Simulation summary

According to optB88-vdW, CsIn5Bi2 in P3m1 (remark: doubtful: it includes the strain energy of another functional's geometry) has an E_f of -0.06 eV/atom. At the LDA level, ordered InTe₀.₅Se₀.₅ in No. 99 shows an electronic density of states near the Fermi level (within about 0.2 eV) of 0.395 states/eV per atom and an average Fermi velocity of 9.190 10⁵ m/s.